DFT results

NiMnAl2O6 (space group R3) was studied in r²SCAN+U, where its volume equals 9 Å³/atom.
Within r²SCAN, ScHf2TaC4 (space group R-3m) is found to have a density of 10.79 g/cm³, an energy above competing phases of 60 meV/atom, a cohesive energy of 7.79 eV/atom and a states at Fermi level of 0.21 per eV per atom.
Tm2Ni12As7 (space group P-6) was studied in r²SCAN (remark: 4f moments left out), where its magnetic moment equals 0.0 μB/atom.
Within r²SCAN, the (110) surface of Ti2Fe4AlSb (space group P4/mmm) (NSP calculation) (remark: may be polar) is found to have a surface energy of 3.0 J/m2.
Within r²SCAN, Zr8Ga3Ge11AsTe (space group Amm2) is found to have a formation energy of -0.7 eV/atom.
Within r²SCAN, Sc2CuSi2 (space group P4/mbm) is found to have a magnetic moment of 0.0 μB/atom.
CdPdHf2O7 (space group Cmcm) was studied in r²SCAN+rVV10, where its volume equals 11 Å³/atom.
ZrFe4P2 (space group P42/mnm) was studied in r²SCAN, where its density equals 6.96 g/cm³, its energy above competing phases equals -23 meV/atom, its cohesive energy equals 5.06 eV/atom and its states at Fermi level equals 0.55 per eV per atom.